NaLiCa2Cl6 in R3, 1/1 superlattice by MACE-MPA-0 (machine-learned potential) -> formation energy per atom -2.27 eV atom⁻¹
CsRbAg2Cd2Se4 in P-4m2, 2 + 2 superlattice by HSE06 -> formation energy per atom -0.80 eV atom⁻¹
Sr2Pt4SnGeSi2 in P21/m, 2/2 superlattice by WC (remark: doubtful: it includes the strain energy of another functional's geometry) -> formation energy per atom -0.89 eV atom⁻¹
ZrSnS2Te2 in Cm by r²SCAN+D3(BJ) -> formation energy per atom -0.86 eV atom⁻¹